Hf3Mo on amorphous HfO2 by r2SCAN meta-GGA (remark: a learned potential made the glass; this method failed a lab check: effective work function on HfO₂) -> effective work function 3.510 eV
Ni3Ta/amorphous ZrO2 gate stack by r2SCAN meta-GGA (remark: a learned potential made the glass; this method failed a lab check: effective work function on HfO₂) -> effective work function 4.257 eV
crystalline NbN/amorphous Al2O3 gate stack, with 2 O/nm² at the interface by r2SCAN meta-GGA (remark: a learned potential made the glass; this method failed its lab check) -> effective work function 4.831 eV
largely disordered Cd3Pt/amorphous HfO2 gate stack, with 4.5 O/nm² at the interface by r2SCAN meta-GGA (remark: a learned potential made the glass; this method failed its lab check) -> effective work function 4.802 eV
Re3Ru/amorphous ZrO2 gate stack by r2SCAN meta-GGA (remark: a learned potential made the glass; this method failed a lab check: effective work function on HfO₂) -> effective work function 4.346 eV
crystalline TiW/amorphous HfO2 gate stack, with 4.5 O/nm² at the interface by r2SCAN meta-GGA (remark: a learned potential made the glass; this method failed its lab check) -> effective work function 3.684 eV
Tl3Pd on amorphous Al2O3 by r2SCAN meta-GGA (remark: a learned potential made the glass; this method failed a lab check: effective work function on HfO₂) -> effective work function 3.821 eV
largely disordered Pd3La/amorphous ZrO2 gate stack, with 2 O/nm² at the interface by r2SCAN meta-GGA (remark: a learned potential made the glass; this method failed its lab check) -> effective work function 4.141 eV
crystalline MoWN2 on amorphous HfO2 with 2 O/nm² between them by r2SCAN meta-GGA (remark: a learned potential made the glass; this method failed its lab check) -> effective work function 4.405 eV
crystalline ReRh on amorphous HfO2 with 2 O/nm² between them by r2SCAN meta-GGA (remark: a learned potential made the glass; this method failed its lab check) -> effective work function 4.679 eV
largely disordered Al3Pb on amorphous HfO2 with 7 O/nm² between them by r2SCAN meta-GGA (remark: a learned potential made the glass; this method failed its lab check) -> effective work function 3.520 eV
crystalline Mo3TiC4/amorphous ZrO2 gate stack, with 2 O/nm² at the interface by r2SCAN meta-GGA (remark: a learned potential made the glass; this method failed its lab check) -> effective work function 4.879 eV
InZn/amorphous Al2O3 gate stack by r2SCAN meta-GGA (remark: a learned potential made the glass; this method failed a lab check: effective work function on HfO₂) -> effective work function 3.800 eV
FeW on amorphous HfO2 by r2SCAN meta-GGA (remark: a learned potential made the glass; this method failed a lab check: effective work function on HfO₂) -> effective work function 3.910 eV
largely disordered BeNb/amorphous HfSiO4 gate stack by r2SCAN meta-GGA (remark: a learned potential made the glass; this method failed its lab check) -> effective work function 3.996 eV
Cr3Y/amorphous SiO2 gate stack by r2SCAN meta-GGA (remark: a learned potential made the glass) -> effective work function 3.295 eV, work function of the parted electrode 2.859 eV, unrelaxed work of separation 2.956 J/m²
Pt3Fe/amorphous SiO2 gate stack by r2SCAN meta-GGA (remark: a learned potential made the glass) -> effective work function 5.110 eV, work function of the parted electrode 5.384 eV, unrelaxed work of separation 0.359 J/m²
largely disordered PtY/amorphous Al2O3 gate stack, with 2 O/nm² at the interface by r2SCAN meta-GGA (remark: a learned potential made the glass; this method failed its lab check) -> effective work function 3.229 eV
crystalline TaVN2/amorphous Al2O3 gate stack, with 2 O/nm² at the interface by r2SCAN meta-GGA (remark: a learned potential made the glass; this method failed its lab check) -> effective work function 3.974 eV
Pb3W on amorphous ZrO2 by r2SCAN meta-GGA (remark: a learned potential made the glass; this method failed a lab check: effective work function on HfO₂) -> effective work function 4.129 eV
Pb3Ti/amorphous SiO2 gate stack by r2SCAN meta-GGA (remark: a learned potential made the glass) -> effective work function 3.973 eV, work function of the parted electrode 3.946 eV, unrelaxed work of separation 0.075 J/m²
crystalline IrOs on amorphous Al2O3 with 4.5 O/nm² between them by r2SCAN meta-GGA (remark: a learned potential made the glass; this method failed its lab check) -> effective work function 5.706 eV
crystalline HfTiC2/amorphous HfSiO4 gate stack, with 2 O/nm² at the interface by r2SCAN meta-GGA (remark: a learned potential made the glass; this method failed its lab check) -> effective work function 3.848 eV
crystalline Hf3Pd on amorphous Al2O3 by r2SCAN meta-GGA (remark: a learned potential made the glass; this method failed its lab check) -> effective work function 3.833 eV
crystalline MoVN2/amorphous ZrO2 gate stack by r2SCAN meta-GGA (remark: a learned potential made the glass; this method failed its lab check) -> effective work function 3.693 eV
crystalline OsRh/amorphous HfSiO4 gate stack, with 7 O/nm² at the interface by r2SCAN meta-GGA (remark: a learned potential made the glass; this method failed its lab check) -> effective work function 6.264 eV
largely disordered Be3Nb/amorphous ZrO2 gate stack by r2SCAN meta-GGA (remark: a learned potential made the glass; this method failed its lab check) -> effective work function 3.708 eV
crystalline Ni3Ti/amorphous HfSiO4 gate stack, with 2 O/nm² at the interface by r2SCAN meta-GGA (remark: a learned potential made the glass; this method failed its lab check) -> effective work function 4.567 eV
YSi3 on amorphous HfO2 by r2SCAN meta-GGA (remark: a learned potential made the glass; this method failed a lab check: effective work function on HfO₂) -> effective work function 3.533 eV
Pt on amorphous ZrO2 by r2SCAN meta-GGA (remark: a learned potential made the glass; this method failed a lab check: effective work function on HfO₂) -> effective work function 5.087 eV
CuTi/amorphous HfO2 gate stack by r2SCAN meta-GGA (remark: a learned potential made the glass; this method failed a lab check: effective work function on HfO₂) -> effective work function 3.696 eV
AgAl on amorphous Al2O3 by r2SCAN meta-GGA (remark: a learned potential made the glass; this method failed a lab check: effective work function on HfO₂) -> effective work function 3.739 eV